Calculated properties

Calculations on the (11-20) BaCuSi surface (No. 187) (12.3 Å film) with DFT-PBEsol yield an E_surf of 0.87 J m-2.
With HISS, we obtain for a neutral S monovacancy (V_S) (site 6 of 7) in a sheet of Nb2Mo3S7Se3 (30-atom cell) (remark: doubtful) an electron affinity χ of 6.20 eV.
With DFT-PBEsol, we obtain for the (010) AgTl3Te2 surface (No. 14) (11.1 Å film) a ⟨dNN⟩ of 2.973 Å, a vertical distance between the film's topmost and bottommost nuclei of 11.18 Å and a shortest interatomic distance d_min of 2.705 Å.
With PET-OMat-S (machine-learned potential), we obtain for neutral Co on the Fe site (Co_Fe) in FeCo2Ga (No. 123) (32-atom cell, from the pure elements) an energy of formation of 0.49 eV.
With DFT-r2SCAN, we obtain for P-site Si (Si_P) in Sr2PAt (No. 166) (1 in 7) an energy of substitution of 3.15 eV.
With DFT (LDA), we obtain for Zn-site Hg (Hg_Zn) in ZnBi2MnO6 (No. 146) (1 in 4) a total magnetization of the cell of 12 Bohr magnetons and a maximum atom-resolved spin moment of 2.569 Bohr magnetons.
Calculations on a (11-20) slab of ScCu4P2 (about 8 Å thick (on the ordered crystal's own axes), with Co for the outermost Cu) with HSE12 yield a computed bandgap of 0.00 eV.
With DFT-r2SCAN, we obtain for the (010) CsBiN surface (No. 12) (8.1 Å film) (remark: doubtful: the cell, or its vacuum, may be too small for this result) an E_surf of 0.18 J m-2.
With DFT-HSE06, we obtain for a neutral P-on-As antisite (site 2 of 2) in In3PAsSb (Pm) (24-atom cell, from the pure elements) (remark: doubtful: it includes the strain energy of another functional's geometry) an energy of formation of 0.21 eV.
Calculations on neutral As on the Pd site (As_Pd) in Sc5Pd2As (No. 69) (32-atom cell) with DFT-r2SCAN yield a mean radial displacement of the defect's first coordination shell (positive outward) of 0.008 Å and a largest host-atom relaxation distance of 0.091 Å.
Calculations on MoWRu4Ni4 (No. 38) with DFT-HSE06 yield an electronic density of states near the Fermi level (within about 0.4 eV) of 0.827 states/eV per atom and an enthalpy of mixing ΔH_mix from the I4mm end members MoRu2Ni2 and WRu2Ni2 of -0.707 meV atom⁻¹.
Calculations on Al-site Ga (Ga_Al) in alpha-yttrium trialuminide (1 in 18) with DFT-r2SCAN yield an energy of substitution of -0.17 eV.
With N12, we obtain for Co3Ni2 (No. 166) an electronic density of states near the Fermi level (within about 0.2 eV) of 1.229 states/eV per atom, a spin polarisation in the vicinity of the Fermi level of -76.39 % and a maximum atom-resolved spin moment of 1.602 Bohr magnetons.
Calculations on CaCuF5 (No. 15) with r²SCAN+D3(BJ)-ATM (remark: not the ground state) yield an E_form of -2.75 eV atom⁻¹.
With DFT-r2SCAN, we obtain for CsCa2O6I (No. 146) a bulk elastic modulus of 74 GPa.
With SevenNet-l3i5 (machine-learned potential), we obtain for a neutral Co monovacancy (V_Co) (next to 12 Co) in TaCo7 (No. 225) (32-atom cell, Ta-rich) an energy of formation of 1.39 eV.
Calculations on S-site I (I_S) (site 1 of 4) in selenium disulfide (SeS2) (No. 1) (12.5% I) with rVV10 (remark: doubtful: the cells may differ in a second way, such as a distortion that only some of them made, so their differences needn't come from the stated change) yield a computed HOMO-LUMO energy gap ΔEHL of 0.000 eV.
Calculations on Cu2MnZrS4 (No. 42) with DFT-HSE06 yield a computed widest band gap in the vicinity of the Fermi level of 2.436 eV, a computed HOMO-LUMO energy gap ΔEHL of 2.436 eV and a maximum atom-resolved spin moment of 4.444 Bohr magnetons.
With DFT-PBEsol, we obtain for Mo3WRu10Cu2 (No. 44) a V/N of 13.6 Å³ per atom.
Calculations on neutral Rb on the Cs site (Rb_Cs) in CsRbHgTe (No. 216) (32-atom cell, from the pure elements) with DFT-HSE06 yield an energy of formation of 0.03 eV.
Calculations on a sheet of Hf2ZrTiSe8 (P2) (1 layer) with SOGGA (remark: doubtful: it includes the strain energy of another functional's geometry) yield an E_form of -1.22 eV atom⁻¹.
Calculations on a neutral P monovacancy (V_P) (site 1 of 2) in In5P2Sb3 (No. 8) (40-atom cell) with r²SCAN+D4 yield a computed HOMO-LUMO energy gap ΔEHL of 0.000 eV.
Calculations on Mn3IrRhSe8 (Cm) with DFT-r2SCAN (remark: not the ground state) yield a density of 6.357 g/cm^3, a ⟨dNN⟩ of 2.506 Å, a length of lattice vector a of 12.63 Å, a unit-cell edge length b of 7.313 Å, a c lattice constant of 6.540 Å and an angle between the a and c axes of the conventional cell of 109.2 degrees.
With DFT-r2SCAN, we obtain for Sr3Ta4O12 (No. 204) (remark: doubtful) an electronic density of states near the Fermi level (within about 0.4 eV) of 0.162 states/eV per atom.